Task: estimate the PBEsol on rescaled r2SCAN geometries result for N trapped at a vacancy of C in V2AlC (P63/mmc) (N next to 6 V) (remark: not checked against measurements).
Answer: binding energy E_b between the vacancy and the N interstitial (zero-point vibrations omitted, positive if binding is favourable) 3.28 eV and E_b(N–vacancy) for interstitial N (positive = bound, incl. r²SCAN ZPE) 3.28 eV

Task: estimate the DD-PBE0 on HSE06 geometries result for Tc replacing Zr in monoclinic zirconia (charge 0, spin 3/2, about C1 symmetry, nucleus: Zr with 7 O at 2.06 to 2.29 Å, 3.36 Å from the atom with the most spin).
Answer: Voronoi spin population of the atom 0.007 electrons

Task: estimate the r2SCAN+rVV10//rev-vdW-DF2 result for the reaction HCN* → CH* + N* on Si-terminated tetragonal WSi2(112) precovered with 14.5 Si per nm² (1.24 nm² cell) (remark: the same calculation in rev-vdW-DF2 missed its lab check on clean surfaces' barriers; an adsorbed state may be short-lived; the surface itself rearranges; the search may have missed a lower arrangement of the layer).
Answer: transition-state energy relative to the adsorbed reactant 0.15 eV

Task: estimate the r2SCAN result for Cd replacing Ga neighboring a Be interstitial in GaN (gallium nitride) (charge +1).
Answer: average net Bader charge of 2 nitrogen atoms at a distance of 3.4 Å from the defect centre -1.58 e, average net Bader charge of 3 gallium atoms at a distance of 3.9 Å from the defect centre 1.58 e, net Bader charge of one nitrogen atom located 4.6 Å from the centre of the defect -1.61 e and net Bader charge of one gallium atom located 4.8 Å from the centre of the defect 1.62 e